Crystal; Space group; System; Functional; Remark; Result
polar orthorhombic HfO2; Pca21; tungsten incorporated on the hafnium sublattice, charge -3, spin 1/2, about C1 symmetry, nucleus: Hf with 8 O at 2.03 to 2.86 Å, 3.7 Å from the atom with the most spin; DD-PBE0 on HSE06 geometries; the electron may be partly the host's own; net spin on the atom (in its Voronoi cell) 0.005 electrons
α-Al2O3; R-3c; tantalum interstitial, charge +1, spin 1, about S6 symmetry, nucleus: Al with 6 O at 1.82 to 2.01 Å, 2.87 Å from the atom with the most spin, mean of 6 alike; PBEsol on HSE06 geometries; -; net spin on the atom (in its Voronoi cell) 0.013 electrons
zinc-blende GaAs; F-43m; B on Ga's site next to Ga on As's site, charge +1, spin 1/2, about Cs symmetry, nucleus: Ga with 3 As at 2.44 to 2.47 Å and 1 Ga at 2.57 Å, 2.57 Å from the atom with the most spin, mean of 2 alike; PBEsol on HSE06 geometries; probably depends on the cell's size; net spin on the atom (in its Voronoi cell) 0.106 electrons
4H-SiC; -; pair made of chlorine incorporated on the carbon sublattice and titanium incorporated on the silicon sublattice, 4H polytype, charge -1, spin 1, on the quasi-cubic site of C and the quasi-cubic site of Si, about Cs symmetry, nucleus: Si with 3 C at 1.82 to 1.84 Å and 1 Cl at 2.22 Å, 3.8 Å from the atom with the most spin, mean of 2 alike; HSE; -; "net spin on the atom (in its Voronoi cell) 0.025 electrons; net s spin on the atom (in its PAW sphere) 0.004 electrons; net p spin on the atom (in its PAW sphere) 0.009 electrons; net d spin on the atom (in its PAW sphere) 0.002 electrons"
rutile SnO2; -; pair made of nitrogen incorporated on the oxygen sublattice and nitrogen incorporated on the oxygen sublattice, charge -1, spin 1/2, about Cs symmetry, nucleus: Sn with 5 O at 2.04 to 2.09 Å and 1 N at 2.10 Å, 2.1 Å from the atom with the most spin; r2SCAN on HSE06 geometries; -; net spin on the atom (in its Voronoi cell) -0.006 electrons
HfZrO4; Pc; pair made of gallium incorporated on the hafnium sublattice and scandium incorporated on the hafnium sublattice, polar orthorhombic phase, Hf and Zr in alternate (001) planes, charge -1, spin 1/2, about C1 symmetry, nucleus: Hf with 7 O at 2.03 to 2.31 Å, 4.7 Å from the atom with the most spin; DD-PBE0 on HSE06 geometries; this charge is never the stable one; net spin on the atom (in its Voronoi cell) 0.001 electrons
anatase TiO2; I41/amd; pair made of aluminum incorporated on the titanium sublattice and yttrium incorporated on the titanium sublattice, charge -1, spin 1/2, about Cs symmetry, nucleus: Y with 6 O at 2.12 to 2.34 Å, part of the defect, 2.34 Å from the atom with the most spin; PBEsol on HSE06 geometries; this charge is never the stable one; net spin on the atom (in its Voronoi cell) -0.001 electrons
diamond cubic Si; Fd-3m; pair made of gold on a lattice site and gallium on a lattice site, charge 0, spin 1, about C3v symmetry, nucleus: Si with 3 Si at 2.34 to 2.36 Å and 1 Au at 2.42 Å, 2.42 Å from the atom with the most spin, mean of 3 alike; PBEsol on HSE06 geometries; the ground state is unsure; net spin on the atom (in its Voronoi cell) 0.200 electrons
diamond-cubic Ge; Fd-3m; Cr on Ge's site, at the measured lattice, charge 0, spin 1, about Td symmetry, nucleus: Ge with 4 Ge at 2.45 Å, 6.21 Å from the atom with the most spin, mean of 12 alike; PBEsol on HSE06 geometries; may be spin-contaminated; net spin on the atom (in its Voronoi cell) -0.011 electrons
zinc-blende GaP; -; gallium-on-phosphorus antisite defect, charge 0, spin 1, about C3v symmetry, nucleus: Ga with 1 Ga at 2.35 Å and 3 P at 2.36 to 2.37 Å, 2.35 Å from the atom with the most spin; HSE; the ground state is unsure; "net spin on the atom (in its Voronoi cell) 0.001 electrons; net s spin on the atom (in its PAW sphere) -0.009 electrons; net p spin on the atom (in its PAW sphere) -0.013 electrons; net d spin on the atom (in its PAW sphere) 0.012 electrons"
cubic Y2O3; -; pair made of germanium incorporated on the yttrium sublattice and nitrogen incorporated on the oxygen sublattice, charge -1, spin 1/2, on the Y site with 6 O at a mean 2.28 Å, about C1 symmetry, nucleus: Y with 5 O at 2.24 to 2.35 Å and 1 N at 2.30 Å, 3.64 Å from the atom with the most spin; PBEsol on HSE06 geometries; this charge is never the stable one; net spin on the atom (in its Voronoi cell) 0.020 electrons
zircon-type HfSiO4; -; pair made of a silicon-on-hafnium antisite defect and titanium incorporated on the hafnium sublattice, charge +1, spin 1/2, about C1 symmetry, nucleus: Hf with 8 O at 2.07 to 2.48 Å, 2.16 Å from the atom with the most spin; DD-PBE0 on HSE06 geometries; -; net spin on the atom (in its Voronoi cell) -0.011 electrons
α-quartz SiO2; P3221; S on O's site next to interstitial Na, charge 0, spin 1/2, about C1 symmetry, nucleus: Si with 3 O at 1.69 to 1.73 Å and 1 S at 2.24 Å, with the most spin; HSE; -; "net spin on the atom (in its Voronoi cell) 0.604 electrons; net s spin on the atom (in its PAW sphere) 0.141 electrons; net p spin on the atom (in its PAW sphere) 0.125 electrons; net d spin on the atom (in its PAW sphere) 0.028 electrons"
zinc-blende SiGe; -; manganese interstitial, an ordered alloy, charge +2, spin 5/2, about Td symmetry, nucleus: Ge with 4 Si at 2.40 to 2.47 Å and 1 Mn at 2.83 Å, 2.83 Å from the atom with the most spin, mean of 6 alike; HSE; -; "net spin on the atom (in its Voronoi cell) 0.035 electrons; net s spin on the atom (in its PAW sphere) 0.003 electrons; net p spin on the atom (in its PAW sphere) 0.017 electrons; net d spin on the atom (in its PAW sphere) 0.001 electrons"
β-Ga2O3; C2/m; Li on Ga's site next to Zr on Ga's site, charge +1, spin 1, on the Ga site with 4 O at a mean 1.84 Å and the Ga site with 6 O at a mean 2.00 Å, about C1 symmetry, nucleus: Zr with 6 O at 2.03 to 2.17 Å, part of the defect, 4.85 Å from the atom with the most spin; PBEsol on HSE06 geometries; -; net spin on the atom (in its Voronoi cell) 0.000 electrons
baddeleyite (ZrO2); -; pair made of carbon incorporated on the oxygen sublattice and silicon incorporated on the zirconium sublattice, charge +1, spin 1/2, on the O site with 4 Zr at a mean 2.21 Å, about C1 symmetry, nucleus: Si with 3 O at 1.64 to 1.67 Å and 1 C at 1.86 Å, part of the defect, 1.86 Å from the atom with the most spin; DD-PBE0 on HSE06 geometries; this charge is never the stable one; net spin on the atom (in its Voronoi cell) 0.026 electrons